Simulation summary

Formula & Space group & Case & Functional & Result \\
\hline
InAlSi2 & P4/mmm & - & WC & calculated E_gap 0.00 eV \\
ordered Hg0.25Zn0.75Te & P3m1 & - & Stillinger-Weber (force field) & average volume per atom 29.6 Å3/atom \\
Al6P5As & P3m1 & at 1.5 GPa & r²SCAN & average volume per atom 20.5 Å3/atom \\
YTiN2 & R-3m & - & HSE & E_f -1.72 eV per atom \\